tetragonal GaCuCa$_4$ (space group I422, no. 97), neutral copper-site vacancy, supercell size: 24 atoms, reference: pure elements / MACE-MPA-0 (machine-learned potential) / defect formation energy: 0.38 eV
orthorhombic Al$_4$CuRh$_3$ (space group Pmmm, no. 47), neutral aluminum-on-rhodium antisite (site 1 of 2), supercell size: 32 atoms, reference: pure elements / hybrid DFT (HSE06) (remark: doubtful: it includes the strain energy of another functional's geometry) / defect formation energy: 3.01 eV
triclinic ordered Cd$_{0.5}$Zn$_{0.5}$Se$_{0.5}$Te$_{0.5}$ (space group P1, no. 1), neutral tellurium-site vacancy (site 1 of 4), supercell size: 32 atoms, reference: pure elements / r2SCAN+D3(BJ)-ATM (remark: doubtful: it includes the strain energy of another functional's geometry) / defect formation energy: 3.16 eV
tetragonal Zn$_2$Cu$_3$Ta (space group P4/mmm, no. 123), neutral interstitial hydrogen, supercell size: 24 atoms, reference: pure elements / mBEEF (remark: doubtful: it includes the strain energy of another functional's geometry) / defect formation energy: 0.04 eV